TiNbSi₄ (space group Amm2), under uniaxial strain of -1.5% in the [001] direction by PBEsol -> DOS within ~0.2 eV of EF 0.407 states/eV per atom, strain energy Es 1.940 meV/atom, axial stress under uniaxial loading (tensile positive) -2.803 GPa
Co2GaAl (space group P4/mmm), +3% uniaxial strain along [110], other dimensions held by WC -> DOS within ~0.2 eV of EF 0.542 states/eV per atom, average Fermi velocity 2.488 10⁵ m/s